First-principles data

Compound & Space group & Case & Theory & Remark & Result \\
\hline
TaMo$_2$(213) slab & I4/mmm & - & DFT (r2SCAN) & - & surface energy 3.28 J/m² \\
Ba$_{24}$CuSn$_7$O$_{40}$ & I$\bar{4}$ & - & DFT (r2SCAN) & the magnetic order is undecided & net magnetic moment 0.04 μB per atom \\
Au3Sb(NO2)4(NO3)16 & P-1 & start: r²SCAN & GW (G0W0 from r²SCAN) & - & computed band gap 4.90 eV \\
Ti$_3$MoRe$_2$(130) slab & Cmmm & - & DFT (r2SCAN) & - & surface energy 2.66 J/m² \\
Sm2Sn2O7 & P21/c & - & DFT (r2SCAN) & - & density 7.21 g/cm³; energy above competing phases 185 meV/atom \\
Pt$_3$Ge$_2$ & Pnma & neutral vacancy on the Pt sublattice (V$_{\mathrm{Pt}}$), Pt-rich conditions & DFT (r2SCAN) & - & formation energy 0.78 eV \\
Zr2BeSi & P21/m & (012) surface & DFT (r2SCAN) & - & surface energy 1.99 J/m² \\
GaZr$_7$Mo$_8$O$_{32}$ & C2 & - & r²SCAN+U & - & net magnetic moment 0.31 μB per atom \\
chalcopyrite AgInS2 & I-42d & Cu on Ag's site & the study of a defect (r²SCAN, along one configuration coordinate) & - & width of the defect's emission band at half its height, at 300 K 0.22 eV; defect's Huang-Rhys factor 7.9 \\
Sr$_{15}$RhGe$_{16}$O$_{48}$ & Fmm2 & - & r²SCANh & - & formation energy -2.35 eV per atom \\
MgZn$_4$Te$_5$(10$\bar{1}$0) slab & P3m1 & - & r²SCAN+rVV10 & - & semilocal electron affinity 3.63 eV; semilocal ionisation energy 5.46 eV \\
KDyZnO$_3$(010) slab & Cmcm & - & DFT (r2SCAN) & - & surface energy 0.34 J/m² \\
Y$_3$IrGa$_3$Ge$_2$ & P$\bar{6}$2m & - & DFT (r2SCAN) & - & formation energy -0.90 eV per atom \\
Zr3ZnN & Cmcm & (010) surface & DFT (LDA) & - & work function 4.13 eV \\
CsCl-type RhIn(221) slab & Pm$\bar{3}$m & - & DFT (r2SCAN) & - & work function 4.43 eV \\
CoTi$_4$S$_8$ & C2/m & - & DFT (r2SCAN) & the magnetic order is undecided & largest atomic moment 1.83 μB; magnetisation 0.07 T; size of the spin polarisation at Fermi level 30 %; lead of parallel spins over the best other order 7 meV per magnetic atom \\